{"formula": "AlInGa₄As₆", "sg": "Cm, No. 8", "case": "+2.4% equibiaxial strain in (001)", "xc": "DFT-PBEsol", "d_max from Al to its first coordination shell [Å]": 2.523, "perpendicular strain ε⊥ along the (001) normal [%]": -1.168}
{"formula": "KBiTiO₄", "sg": "P4/nmm, No. 129", "xc": "SCAN", "remark": "doubtful: it includes the strain energy of another functional's geometry", "ΔEf [eV per atom]": -2.3}